First-principles data

r2SCAN+rVV10 predicts that the reaction Si-O + H2O → Si-OH + H-O of one molecule with one Si-O bond in low-density SiO2 glass (at the TS for cleavage of one typical Si–O bond (length 1.63 Å, Si–O–Si angle 127°, Si center bound to 4 O, departing O to 2 Si)) (remark: the glass is a bond-switching model) has an imaginary vibrational frequency with the remaining glass atoms frozen of 228 1/cm, a distance between the attacked Si and the leaving O of 1.89 Å, a distance from the molecule-derived O to the attacked Si site of 1.78 Å, a distance between the O of the molecule and the transferred H of 1.37 Å and a d(O_leaving–H_transferred) of 1.08 Å.
r2SCAN+rVV10 predicts that the reaction Si-C + HCl → Si-Cl + H-C of one molecule with one Si-C bond in a-SiCN:H with 39 at.% H (modeled as Si36N22C28H54) (at one 1.89 Å bond picked for a low transition state and for a low product, with the attacked Si bonded to 1 H, 1 N and 2 C, and the leaving C to 1 H and 3 Si at angles of 90°, 110° and 146° to the bond, at the transition state) (remark: the glass is a bond-switching model; the highest of 2 saddles) has an imaginary vibrational frequency with the remaining glass atoms frozen of 24 1/cm, a distance between the attacked Si and the leaving C of 2.80 Å, a distance from the molecule-derived Cl to the attacked Si site of 2.92 Å, a distance between the Cl of the molecule and the transferred H of 2.56 Å and a d(C_leaving–H_transferred) of 1.10 Å.
r2SCAN+rVV10 gives the reaction Si-O + NH3 → Si-NH2 + H-O of one molecule with one Si-O bond in non-crystalline SiOCN with 11 atom % H (represented by Si40O40N18C10H14) (at one 1.65 Å bond picked for a low transition state and for a low product, with the attacked Si bonded to 2 O and 2 N, and the leaving O to 2 Si at an angle of 134° to the bond, at the transition state) (remark: the glass is a bond-switching model) an imaginary vibrational frequency with the remaining glass atoms frozen of 105 1/cm, a distance between the attacked Si and the leaving O of 2.63 Å, a distance from the molecule-derived N to the attacked Si site of 1.84 Å, a distance between the N of the molecule and the transferred H of 1.09 Å and a d(O_leaving–H_transferred) of 1.65 Å.
r2SCAN+rVV10 predicts that the reaction Si-CH3 + HCl → Si-Cl + CH4 of one molecule with one Si-CH3 bond in porous carbon-doped oxide (SiCOH) with a methyl-to-silicon ratio of 2:3 (Si27C18O45H54 supercell) (at one 1.84 Å bond picked for a low product, with the attacked Si bonded to 3 O and 1 C, and the leaving C to 3 H and 1 Si at angles of 110°, 111° and 111° to the bond, at the transition state) (remark: the glass is a bond-switching model) has an imaginary vibrational frequency with the remaining glass atoms frozen of 285 1/cm, a distance between the attacked Si and the leaving C of 2.25 Å, a distance from the molecule-derived Cl to the attacked Si site of 2.73 Å, a distance between the Cl of the molecule and the transferred H of 1.85 Å and a d(C_leaving–H_transferred) of 1.21 Å.
r2SCAN+rVV10 predicts that the reaction Si-Si + HCl → Si-Cl + H-Si of one molecule with one Si-Si bond in non-crystalline SiC hydrogenated to 42 at.% H (cell formula Si40C44H60) (at one 2.39 Å bond picked as typical, with the attacked Si bonded to 1 H, 2 C and 1 Si, and the leaving Si to 2 C and 2 Si at angles of 95°, 115° and 130° to the bond, at the transition state) (remark: the glass is a bond-switching model; the highest of 2 saddles) has an imaginary vibrational frequency with the remaining glass atoms frozen of 948 1/cm, a distance between the attacked and leaving Si atoms of 2.58 Å, a distance from the molecule-derived Cl to the attacked Si site of 2.91 Å, a distance between the Cl of the molecule and the transferred H of 1.80 Å and a d(Si_leaving–H_transferred) of 1.98 Å.
r2SCAN+rVV10 predicts that the reaction Si-H + H2S → Si-SH + H2 of one molecule with one Si-H bond in hydrogenated amorphous silicon nitride (a-SiN:H, 20 at.% H, Si44N62H26 supercell) (at one 1.48 Å bond picked as typical, with the attacked Si bonded to 1 H and 3 N, and the leaving H to 1 Si, at the transition state) (remark: the glass is a bond-switching model) has an imaginary vibrational frequency with the remaining glass atoms frozen of 695 1/cm, a distance between the attacked Si and the leaving H of 1.70 Å, a distance from the molecule-derived S to the attacked Si site of 2.35 Å, a distance between the S of the molecule and the transferred H of 1.79 Å and a H–H distance between the leaving and transferred atoms of 0.92 Å.
r2SCAN+rVV10 predicts that the reaction P-O + H2O → P-OH + H-O of one molecule with one P-O bond in BPSG with an atomic ratio B:P:Si = 3:2:14 (modeled as Si28B6P4O75) (at the TS of one bond taken as typical, 1.56 Å long, attacked P 4-fold coordinated by O, leaving O attached to 1 P and 1 Si at 147° from the bond) (remark: the glass is a bond-switching model; other bonds change too; the highest of 2 saddles; the H passes by way of another atom; a higher saddle may lie on the way) has an imaginary vibrational frequency with the remaining glass atoms frozen of 635 1/cm, a distance between the attacked P and the leaving O of 1.55 Å, a distance from the molecule-derived O to the attacked P site of 2.13 Å, a distance between the O of the molecule and the transferred H of 1.39 Å and a d(O_leaving–H_transferred) of 2.70 Å.